aqueous [InF(OH)(H2O)4]⁺, octahedral, singlet | ωB97M-V/SMD//B3LYP-D4 with no outer waters | HOMO energy: -10.801 eV | LUMO energy (may be a diffuse state): 0.037 eV | continuum solvation energy: -472.1 kJ/mol | dipole moment (about the center of mass): 17.66 D